DFT results

When CaLaZn4 (F-43m) is calculated with r2SCAN, the mean atoms-in-molecules (AIM) basin volume for Ca is 14.3 Å3, the mean atoms-in-molecules (AIM) basin volume for La is 24.3 Å3 and the mean atoms-in-molecules (AIM) basin volume for Zn is 20.9 Å3.
When CoPt4Cu5 (P-1) is calculated with r2SCAN, the plasma frequency is 5.02 eV, the root-mean-square Fermi velocity is 4.92 ×10⁵ m/s, the ρ0λ product is 11.7 ×10⁻¹⁶ Ω m², the min. plasma freq. is 4.74 eV, the max. plasma freq. is 5.39 eV and the best-axis ρλ is 10.2 ×10⁻¹⁶ Ω m².